Q: What does HSE06 give for an O vacancy with added S near the interface of amorphous SiO2 on amorphous InGaZnO4 (model 2) (2.3 Å into the amorphous InGaZnO4 from interface 1) (remark: one site in one model; this method missed its lab check)?
A: The one third of the trace of the 33S hyperfine tensor A, atom with the most spin, charge state +1 is 74.0 MHz.

Task: estimate the HSE06 result for near-interfacial V_O defect with one S atom added, a-HfO2 on a-InGaZn4O7 (at a depth of 0.6 Å in amorphous InGaZn4O7 from interface 1) (remark: one site in one model; this method missed its lab check).
Answer: one third of the trace of the 33S hyperfine tensor A, atom with the most spin, charge state +1 73.4 MHz

Q: What does HSE06 give for an O vacancy with added S near the interface of amorphous Al2O3 on amorphous InGaZnO4 (2.4 Å into the amorphous InGaZnO4 from interface 1) (remark: one site in one model; this method missed its lab check)?
A: The one third of the trace of the 33S hyperfine tensor A, atom with the most spin, charge state +3 is 33.3 MHz.

Q: What does HSE06 give for an O vacancy with added S near the interface of amorphous HfO2 on amorphous In3GaZn2O8 (0.5 Å into the amorphous In3GaZn2O8 from interface 1) (remark: one site in one model; this method missed its lab check)?
A: The one third of the trace of the 33S hyperfine tensor A, atom with the most spin, charge state +3 is 51.3 MHz.

Q: What does HSE06 give for an O vacancy with added S near the interface of amorphous HfO2 on amorphous InGa3Zn2O8 (0.7 Å into the amorphous InGa3Zn2O8 from interface 1) (remark: one site in one model; its depth differs with its charge; this method missed its lab check)?
A: The one third of the trace of the 33S hyperfine tensor A, atom with the most spin, charge state +3 is 35.0 MHz.